Simulation summary

* Sr2LuSbO6 in C2/m: AM05 average electron effective mass 0.40 mₑ
* CsRbLiGaH6 in P3m1: PBEsol average electron effective mass 0.41 mₑ
* LiCa2AlO4 in I-42m: PBEsol average electron effective mass 0.44 mₑ
* Cd2ZnS2Te in I-4m2: r2SCAN average electron effective mass 0.13 mₑ